Computed values

## Pb3Pd2RuMg3 (P-62m, hexagonal)
PET-OMAD-S (machine-learned potential) results
remark: without LO-TO splitting
top optical phonon: 223 cm⁻¹

## Si2AsP (Amm2)
PET-MAD-S 1.6 (machine-learned potential) results
remark: without LO-TO splitting
top optical phonon: 434 cm⁻¹